First-principles data

DyPd5Ge2 [Immm, orthorhombic]; GGA-PBEsol; magnetic moment: 0.6 μB/atom
FePd2Zn [I4/mmm], spins up-up-down-down; HSE; magnetic moment: 0.0 μB/atom